DFT results

Q: What does r²SCAN give for Ag_W substitutional defect in amorphous W50Si20N30 (mean across local environments, one per site) (remark: not checked against measurements; a learned potential made the glass; only 1 site gave a value; sites were chosen for an easy hop of the host's atom)?
A: The Eb(solute–V_W), neighbouring pair, positive for attraction is 0.53 eV and the ΔQ relative to W self-diffusion (ΔEm − Eb, vacancy mechanism, Eb > 0 for attraction) is -2.31 eV.

Task: estimate the r²SCAN result for Mg_W substitutional defect in amorphous W64B20N16 (mean across local environments, one per site) (remark: not checked against measurements; a learned potential made the glass; only 2 sites gave a value; sites were chosen for an easy hop of the host's atom).
Answer: Eb(solute–V_W), neighbouring pair, positive for attraction 0.56 eV